Simulation summary

| Crystal | System | Theory | Remark | Log10 of the rate constant in s⁻¹ (once the molecule is beside the bond, 400 °C) | Log10 of the rate constant in s⁻¹ (once the molecule is beside the bond, 900 °C) |
|---|---|---|---|---|---|
| vitreous ZrSiO4 | reaction Si-O + H2 → Si-H + H-O of one molecule with one Si-O bond, for a representative 1.67 Å bond between the Si under attack (bound to 4 O) and the leaving-group O (bound to 1 Si and 2 Zr, at 126° and 129° to the bond) | transition-state theory on r2SCAN+rVV10 | not checked against measurements; a learned potential made the glass; the search is unsure in glasses with a metal; includes the molecule's move from another atom, where it may react more easily; no tunnelling or back reaction | -4.8 | 2.5 |